First-principles data

According to MACE-MPA-0 (machine-learned potential), Hg4O2TeS in Cm has a bulk modulus K of 54 GPa.
At the HSE06 level, Y2ZnIn in Amm2, No. 38 shows a ΔE_f of -0.48 eV per atom.
At the HSE06 level, Ni5Al2 in R-3m, No. 166 shows a density of states within about 0.2 eV of the Fermi energy of 0.357 states/eV per atom.
At the HSE06 level, BaAgSeF in P4/nmm (+3% uniaxial strain along [100]) shows a volume of 22.9 Å³/atom.
According to r²SCAN-L, Ba2LaLuPd4P4 in C2/m, No. 12 has a density of states within about 0.4 eV of the Fermi energy of 0.293 states/eV per atom.
At the LDA level, L12 Au3Cu (ε_biax = +1% in the (110) plane) shows a strain energy of 1.498 meV per atom and an average in-plane normal stress (+ tensile, − compressive) of 1.975 GPa.
At the MACE-MPA-0 (machine-learned potential) level, CdBe3S3Se in Pmm2, No. 25 (+1.5% strain applied along the [100] axis) shows a volume of 17.9 Å³/atom.
At the PET-OMat-S (machine-learned potential) level, Ti2Ru3Ni in R-3m, No. 166 shows a C44 of 59.74 GPa, a Hill-averaged Poisson ratio of 0.356, a longitudinal wave speed c_L in a polycrystal of 5.809 km/s, a transverse acoustic velocity v_T in polycrystalline form of 2.749 km/s and an elastic Debye temperature θ_D of 376.4 K.
At the mBEEF level, AuGaSnS4 in I-4 shows a ΔE_f of -0.40 eV per atom.
According to r2SCAN, Si2GeSn in R-3m has a ΔE_f of 0.13 eV per atom.
According to vdW-DF, Zr3RuCd2 in P4/mmm, No. 123 has a ΔE_f of -0.29 eV per atom.
At the HISS level, RuZn3 in Pmmm shows a calculated band gap of 0.00 eV.
At the r2SCAN level, ScAlN2 in P3m1 (-0.8% biaxial strain in the (0001) plane) shows a strain energy of 1.437 meV per atom and an average in-plane normal stress (+ tensile, − compressive) of -2.188 GPa.
At the r2SCAN level, InAlSe2 in R3m, No. 160 shows a lowest Γ-point phonon frequency excluding acoustic modes (imaginary reported as negative) of 23.67 cm-1.
According to PBEsol, BaAcO2Br in I4mm, No. 107 has a Γ-point frequency of the computational cell's topmost phonon branch of 544.5 cm-1.
At the PBEsol level, Li2Zn3 in P-3m1, No. 164 shows a volume of 15.3 Å³/atom.